formula  symmetry  functional  remark  formation energy [eV per atom]
Hf$_{3}$SiCN$_{3}$  P4mm  rSCAN  doubtful: it includes the strain energy of another functional's geometry  -1.2
BaCaSn$_{2}$O$_{6}$  P4/mmm  DFT (r2SCAN)  -  -2.4
SrPt3O6  Cmmm  LAK  doubtful: it includes the strain energy of another functional's geometry  -1.3
TiPtNi$_{2}$Si$_{4}$  Pm  DFT-LDA  -  -0.5
LuScO$_{3}$  P3m1  SevenNet-0 (machine-learned potential)  -  -3.5
MnBC  P-6m2  MACE-MPA-0 (machine-learned potential)  -  0.0
KLaHfZrO$_{6}$  F-43m  DFT (PBE)  doubtful: it includes the strain energy of another functional's geometry  -3.2
VPt$_{2}$Se$_{6}$  P-3m1  PBE+D3(BJ)  -  -0.4